When AlB (R3m) is calculated with r²SCAN, the ρλ along the worst axis is 10.7 ×10⁻¹⁶ Ω m².